First-principles data

## unsupported 8-cation-layer (001) slab cleaved from ferroelectric o-ZrO2 (Pca21), polar axis ∥ c, 2 (O → 2 F)/27 Å² on each face, +/− faces defined by as-cut P
PBEsol on r2SCAN+rVV10 geometries results
remark: not checked against measurements; the film left that phase as it relaxed, and what it became depends on the search; rough, as the bare film leaves this phase
oxygen-to-fluorine substitution energy of the bare film per O replaced by 2 F (reactant HF, byproduct H2O, negative if favorable): -2.408 eV

## a free-standing (001) film of 2 cation layers cut from polar orthorhombic (Pca21) Hf0.5Zr0.5O2, polar axis c, Hf and Zr in alternate planes, with 2 H2O taken up on each face per 26 Å² cell
HSE06 on r2SCAN+rVV10 geometries results
remark: the same calculation in r2SCAN+rVV10 missed its lab check; includes the effect of the field from its faces' net charge; it may have no barrier to the lower form; rough, as the bare film leaves this phase; only metastable
ΔE_ads per H2O vs. the bare slab (exothermic if negative): -0.966 eV

## unsupported 6-cation-layer (001) slab cleaved from ferroelectric o-HfO2 (Pca21), polar axis c, with 2 × (OH⁻ added on the positive face and H⁺ added on the negative face) per 26 Å² cell, faces named by its polarization as cut
r2SCAN+rVV10 results
remark: not checked against measurements; the film left that phase as it relaxed, and what it became depends on the search; rough, as the bare film leaves this phase
E(products) − E(reactants) per pair of charges put on the faces when the bare slab takes up H2O: -2.292 eV